Simulation summary

Compound, Symmetry, System, Theory, Remark, "E − E(P63mc, form 1) [meV atom⁻¹]"
4H-ZnS, P63mc, "initial space group P63mc, form 2", PBE+D3(BJ), doubtful: it includes the strain energy of another functional's geometry, 0.90
beta-SiC, -, -, GFN1-xTB (tight binding), -, -21.27
HgS, P63/mmc, -, PBE, doubtful: it includes the strain energy of another functional's geometry, 252.5